First-principles data

[BEEF-vdW] Ca2InPt2 (C2/c, no. 15), (1 0 0)-oriented surface, 4.8 Å film (remark: doubtful: it includes the strain energy of another functional's geometry): surface formation energy = 0.86 J m⁻²
[GGA-PBEsol] BaPdO3 (P63mc): heat of formation = -1.60 eV per atom
[MACE-MPA-0 (machine-learned potential)] Mo6Ta (R-3m, no. 166): heat of formation = -0.08 eV per atom
[r²SCAN] Ti2ZrMoC4 (R3m), (11-20) surface, 7.8 Å film: density of states within about 0.2 eV of the Fermi energy = 0.339 states/eV per atom